formula & symmetry & system & functional & remark & isotropic ¹³⁹La hyperfine coupling a [MHz] & axial ¹³⁹La hyperfine coupling b (A∥ = a + 2b) [MHz] \\
\hline
hexagonal La2O3 & P-3m1 & C substitutional on O (C_O), charge -1, spin 1/2, on the O site with 6 La at a mean 2.73 Å, about D3d symmetry, nucleus: La with 6 O at 2.39 to 2.78 Å and 1 C at 2.73 Å, 2.73 Å from the atom with the most spin, mean of 6 alike & HSE06 & the isotropic part lacks core polarization & 44.4 & 14.7 \\